Calculated properties

r2SCAN+D4 gives neutral antisite S on the Cu sublattice (S_Cu) in CsCuS in Cmcm, #63 (periodic cell with 36 atoms) (remark: doubtful) a cell spin magnetic moment of 0.267 Bohr magnetons and a largest on-site spin moment of 0.024 Bohr magnetons.
r2SCAN+SOC predicts that the neutral Mg vacancy (V_Mg) in MgTi2Pd4Zn in R-3m, #166 (32-atom supercell, referenced to the pure elements) has a formation energy of 2.03 eV.
DFT-HSE06 gives Ga3AlAs2Sb2(010) surface in Cm, #8 (t_film = 8.4 Å) a theoretical lowest direct bandgap of 1.618 eV.
SevenNet-0 (machine-learned potential) predicts that the neutral O interstitial (O_i) in BaCu2In in R-3m, #166 (32-atom supercell, referenced to the pure elements) has a formation energy of -3.36 eV.
DFT-HSE06 predicts that a Ge dopant on an In site (Ge_In) in Y4InSnC2 in P-6m2, #187 (1/4 substitution) has a density of states within about 0.4 eV of the Fermi energy of 0.227 states/eV per atom.
DFT-r2SCAN predicts that a Ti dopant on a Cr site (Ti_Cr) in HfWCr4 in F-43m, #216 (1/16 substitution) has a density of states within about 0.4 eV of the Fermi energy of 0.809 states/eV per atom.
DFT (LDA) gives the neutral Sb vacancy (V_Sb) (next to 5 Ga and 2 Sb) in InGa3AsSb3 in Cm, #8 (32-atom supercell, referenced to the pure elements) (remark: doubtful: it includes the strain energy of another functional's geometry) a formation energy of 0.87 eV.
DFT-HSE06 gives a slab cut parallel to the (001) plane of Sc5Bi4Se (film thickness ~15 Å, plane indexed on the ordered lattice, In replacing the outermost Bi atoms) an electron work function of 4.64 eV.
optB88-vdW gives Heusler HfPd2Sn(110) surface (t_film = 6.9 Å) an electron work function of 4.46 eV.
DFT-HSE06 gives a nanosheet of ZrS2Br2 a cell length a of 6.831 Å, a b lattice parameter of 12.08 Å and a z_max − z_min of the atomic positions of 3.947 Å.
r2SCAN+rVV10 predicts that a neutral native Sr interstitial (Sr_i) in Sr3PbTe4 in P4/mmm, #123 (periodic cell with 32 atoms) has a theoretical width of the largest electronic gap close to E_F of 0.920 eV and a theoretical energy gap between occupied and unoccupied states of 0.920 eV.
PET-MAD-S 1.6 (machine-learned potential) gives NaMg2AlS4 in I-42m an enthalpy of formation of -1.55 eV/atom.
SevenNet-0 (machine-learned potential) gives Ba3In2As4 in C2/m, #12 an enthalpy of formation of -0.86 eV/atom.
DFT-HSE06 gives Y substituting for Sc in Sc2HfN2 in R-3m (1 in 14) (remark: doubtful: it includes the strain energy of another functional's geometry) a substitution energy of 0.62 eV.
DFT-HSE06 predicts that an As dopant on a Se site (As_Se) (site 3 of 3) in a sheet of In8Te2Se3S3 (1/6 substitution) has a theoretical width of the largest electronic gap close to E_F of 1.736 eV and a theoretical energy gap between occupied and unoccupied states of 0.000 eV.
vdW-DF-C09 predicts that a neutral V-on-Au antisite in V3Au2 in I4/mmm (25-atom cell) has a density of states within about 0.4 eV of the Fermi energy of 0.920 states/eV per atom, an electron spin polarization in an energy window around E_F of 0.51 %, a cell spin magnetic moment of 2.203 Bohr magnetons and a largest on-site spin moment of 1.526 Bohr magnetons.